Simulation summary

formula & space group & theory & volume [Å³ per atom] \\
\hline
BaEuHf2O6 & P4/mmm & PET-OMat-S (machine-learned potential) & 14 \\